- cubic potassium (K) (space group Im3̄m, No. 229), +1% uniaxial strain parallel to [110]: DFT (PBEsol) D_calc 0.919 g/cm³, mean nearest-neighbour distance 4.502 Å, shortest center-to-vertex distance in the K coordination polyhedron 4.502 Å, longest K–X distance (X = first-shell neighbor) 4.523 Å, mean lateral strain ε_lat -0.715 %; vs experimental value: unstrained K (cubic, Im-3m): density = 862 kg/m³ (298 K)
- LiAlSi (space group F-43m), +2% biaxial strain in the (110) plane: DFT (PBEsol) D_calc 1.929 g/cm³, mean nearest-neighbour distance 2.572 Å, shortest center-to-vertex distance in the Li coordination polyhedron 2.579 Å, longest Li–X distance (X = first-shell neighbor) 2.598 Å, ε⊥ (normal to the (110) plane) -0.780 %